Simulation summary

Compound & Space group & System & Method & Remark & Result \\
\hline
amorphous In-Ga oxide (In:Ga = 2:1) & - & O atom (neighbours Ga at 2.08 Å (which has 5 O), In at 2.17 Å (4 O), In at 2.25 Å (5 O), In at 2.32 Å (6 O); 3.05 Å from the defect) at an O vacancy (charge +2; the missing O was bonded to 3 In; nearest metals In at 2.3 Å, In at 2.6 Å, Ga at 2.9 Å, In at 3.3 Å and Ga at 3.4 Å) & HSE06 ΔSCF on r²SCAN geometries & not checked against measurements; a learned potential made the glass; without the cell's charged background, about 0.2 eV higher per unit of positive charge & O 1s core-level binding energy shift relative to the O average in the defect-free film 0.04 eV \\
near-interface N vacancy in Si2N2O/Si(001) & - & 1.4 Å deep in the a-Si2N2O layer measured from interface 1, bonded to 3 Si & r²SCAN & one site in one model; one charge is only metastable; includes a wider rearrangement of the stack; the same calculation in HSE06 missed its lab check & energy of the +1/-1 charge transition level above the valence-band maximum of silicon 1.00 eV \\
beta-Ga2O3 & C2/m & Be on Ga's site next to Cl on O's site, charge +1, spin 1/2, on the Ga site with 4 O at a mean 1.84 Å and the O site with 3 Ga at a mean 1.91 Å, about C1 symmetry, nucleus: O with 1 Be at 1.68 Å and 2 Ga at 1.94 to 2.10 Å, with the most spin & r²SCAN on HSE06 geometries & in a test radical the isotropic part was over 25% off the all-electron value & a_iso(¹⁷O) -94.9 MHz; electron–nuclear dipolar coupling constant T for ¹⁷O (A∥ = A_iso + 2T) -91.0 MHz \\
Si-substituted Pca2₁ Hf0.25Zr0.75O2, 6.25% of cation sites & - & σ = 0, one Zr23Hf7Si2O64 SQS supercell, coherent polarization reversal with polar/spacer layer exchange & HSE06 on r²SCAN+rVV10 geometries & a more distorted form of the stress-free polar phase is lower & calculated band gap (at the transition state) 5.79 eV \\
gas-phase oxidative addition Ru(cod)(CO)2 + HCl → RuH(cod)Cl(CO)2 & - & cod: 1,5-cyclooctadiene & PBE0-D3(BJ) on a saddle from the learned potential OrbMol-v2 & not checked against measurements; DFT didn't confirm this saddle & saddle-point electronic energy relative to the reactant asymptote on the singlet PES (step 2 of 2) -24.5 kJ/mol \\
(001) SnF4 & - & reaction Sn(OCH3)* + F* + Si(CH3)3(OCH3)(g) → Sn(OCH3)2* + SiF(CH3)3(g) at a top Sn atom (originally bonded to 6 F), surface unit cell of 1.65 nm² & HSE06-D3(BJ)//r²SCAN+rVV10 & not checked against measurements & energy change on ligand uptake -0.31 eV \\
ordered Hf0.5Zr0.5O2 & Pc, monoclinic & Hf-site Y, polar orthorhombic phase, Hf and Zr in alternate (001) planes, charge 0, spin 1/2, about C1 symmetry, nucleus: Zr with 7 O at 2.05 to 2.23 Å, 3.16 Å from the atom with the most spin & PBEsol on HSE06 geometries & a lower, rearranged state exists; the defect's images may have set the spin's place & quadrupole interaction constant eQV_zz/h for zirconium-91 17.2 MHz; spin-up minus spin-down electron count in the atom's Voronoi cell -0.005 electrons \\
H-covered Si(001)-2×1 & - & band of the bend of SnH bonded to three Si (2 modes per cell) at the reacting site before the step H* + H* → H2(g) (at neighbouring atoms of two dimers in one row (Si-H and Sn-H)), 2.4 nm² cell & GGA-PBEsol & - & intensity-weighted band center in the harmonic approximation 437 cm^-1 \\
orthorhombic antipolar Hf0.5Zr0.5O2 (space group No. 61, Pbca) containing barium on 3.12% of its cation sites and charge-balancing oxygen vacancies on 1.56% of its O sites & - & Zr16Hf15BaO63 SQS supercell, one configuration, matched to the polar phase's (111) plane at +3% biaxial strain, own lowest-energy orientation & r²SCAN+rVV10 & - & Q_Bader(Ba), mean 1.55 e; Q_Bader(Hf), mean 2.73 e; Q_Bader(Zr), mean 2.69 e; Q_Bader(O), mean -1.36 e \\
cubic gallium arsenide & - & complex formed by As on the Ga site and Ga-site Zn, ground-state structure at each charge state q & DD-r²SCAN & - & V_rel (q = -1, EF = VBM) 10.0 Å3; relaxation volume in charge state -1 with the Fermi level at the conduction band minimum -8.2 Å3; minimum dE_f/dε over defect orientations for biaxial tensile strain in the (001) plane, q = -1, EF at the VBM -55 meV/%; (dE_f/dε_∥)_max over orientations, (001) biaxial strain, tension positive, q = -1, EF = E_VBM -51 meV/%; minimum ∂E_form/∂ε over orientations, uniaxial tension along [110] with lateral relaxation, charge state -1, Fermi level at Ev -42 meV/%; max. dE_f/dε over orientations (uniaxial stress ∥ [110], tensile ε > 0, q = -1, EF = E_VBM) -8 meV/% \\
first transition state in the aqueous cleavage of the Si-N bond of Si(OPO(OH)2)(OH)2-NHSiH3 (a cluster model of nitride in phosphoric acid) by F⁻ with NH4⁺ & - & 3 further explicit waters, etchant at 1 mol/L, its parts already together, associative path; at this point: Si-F forms & B3LYP-D4/C-PCM & - & d(Si–N) for the bond to the leaving group 1.845 Å; imaginary frequency (absolute value) 148 cm^-1; length of the partially formed Si-F bond 2.396 Å; forming bond–leaving group bond angle 174 ° \\
a-InGaZnO (In:Ga:Zn = 1:2:1) & - & Zn atom (bonded to 5 O; to 4 O without the defect; 3.91 Å from the defect) at an O vacancy (charge +2; the missing O was bonded to 2 Ga and 2 Zn; nearest metals Ga at 2.1 Å, Zn at 2.2 Å, Zn at 2.5 Å, Ga at 2.6 Å and Ga at 3.4 Å) & HSE06 on r²SCAN geometries & such values missed their lab check; a learned potential made the glass & ⁶⁷Zn NQCC (C_Q) -24.7 MHz \\
amorphous In-Ga-Zn oxide (In:Ga:Zn = 5:1:3) & - & O atom (bonded to 2 In and 2 Zn; 3.09 Å from the defect) at an O vacancy holding one H (charge +1; as H on metal; the missing O was bonded to 1 In, 1 Ga and 1 Zn; nearest metals Ga at 1.7 Å, Zn at 1.8 Å, In at 2.3 Å, Zn at 3.4 Å and In at 3.5 Å) & r²SCAN & such values missed their lab check; a learned potential made the glass & ¹⁷O QCC (C_Q) 1.27 MHz; η (EFG) 0.88 \\
4H-silicon carbide & - & Rh interstitial defect, 4H polytype, charge +1, spin 1, about C3v symmetry, nucleus: Si with 4 C at 1.88 to 1.89 Å, 3.78 Å from the atom with the most spin, mean of 3 alike & HSE & the ground state is unsure; the isotropic part lacks core polarization & ²⁹Si HFC Axx (principal value of smallest magnitude) -10.7 MHz; median-magnitude eigenvalue of A(²⁹Si) -11.0 MHz; largest-magnitude principal component of A(²⁹Si) -14.2 MHz \\
aqueous conversion of [TiF2(OH)(H2O)3] (octahedral, doublet) to [TiF2(OH)(H2O)2] (trigonal bipyramidal, doublet) & - & water gained or lost referenced to the liquid & LC-ωPBE-D3(BJ)/SMD//B3LYP-D4 with no outer waters & not checked against measurements & ΔG°(25 °C) 5.2 kJ/mol \\
amorphous indium-gallium oxide (1:1 In:Ga) & - & H atom (neighbours Ga at 1.70 Å (which has 2 O), In at 2.14 Å (5 O); nearest O at 2.39 and 2.70 Å) at an O vacancy holding one H (charge -1; as H on metal; the missing O was bonded to 3 In and 1 Ga; nearest metals Ga at 1.5 Å, In at 2.4 Å, In at 2.4 Å, In at 2.5 Å and Ga at 3.6 Å) & HSE06 on r²SCAN geometries & such values missed their lab check, which had only other elements; a learned potential made the glass; it may ionize in a larger cell; metals trap two of the electrons, and in HSE06 such forms are almost never as stable as charge +1 & ²H quadrupole coupling constant C_Q 0.057 MHz; η (EFG) 0.10 \\